Simulation summary

Within PBEsol, Ba₂PtH₆ (Cmce, #64) is found to have a calculated lowest direct band-gap energy E_dir of 1.607 eV. Within rSCAN, CdAl (R-3m, #166) is found to have a density of electronic states g(E) within roughly 0.2 eV on either side of the Fermi level of 0.333 states/eV per atom. NbCr₂CN₂ (P3m1, #156) was studied in SevenNet-0 (machine-learned potential), where its elastic stiffness c11 equals 242.4 GPa, its elastic stiffness c12 equals 258.2 GPa, its elastic stiffness c13 equals 135.7 GPa, its elastic stiffness c33 equals 520.2 GPa and its elastic stiffness c44 equals -23.26 GPa. Within PBEsol, barium dichloride (BaCl₂) (Pnma, #62) (-2.25% biaxial strain parallel to (100)) is found to have a reciprocal of the direction-averaged inverse hole effective mass of 1.175 m_e, an energy difference ΔE with respect to the unstrained lattice of 5.763 meV per atom and an avg. in-plane stress (+ = tension) of -1.444 GPa.